DFT results

Task: estimate the r2SCAN result for DyKS₂ [R-3m].
Answer: bulk modulus 48 GPa

Task: estimate the r2SCAN with independent particles and HSE06's gap, at 589 nm result for RuMg₂H₆ [Fm-3m].
Answer: birefringence at 589 nm, if that lies below the direct gap 0.000 and refractive index at 589 nm, if that lies below the direct gap 2.23

Q: What does r2SCAN give for Ba4BiAsO [I4mm]?
A: The density is 5.63 g/cm³, the energy above competing phases is -8 meV/atom and the cohesive energy is 4.05 eV/atom.

Q: What does HSE06 with independent particles, at long wavelengths give for RuCa₃NaO₆ [R-3c]?
A: The long-wave birefringence by independent particles on HSE06's bands is 0.028 and the long-wave refractive index by independent particles on HSE06's bands is 2.09.

Q: What does phonons at Γ and the response to a field (r2SCAN) give for CdCuAgSiTe₄ [I-4]?
A: The static permittivity, as AMSET was given it is 12.6 and the polar phonon's effective energy is 18 meV.

Task: estimate the r2SCANh result for Ga₃Na₃Te₂O₁₂ garnet (remark: without LO-TO splitting).
Answer: highest zone-center phonon 862 cm-1

Q: What does r2SCAN+U+rVV10 give for Ta₂Co₄O₉ [P-3c1]?
A: The formation energy is -2.16 eV/atom.

Q: What does r2SCAN give for the (201) surface of Ca2Pd2Bi [P4/mbm]?
A: The work function is 3.45 eV.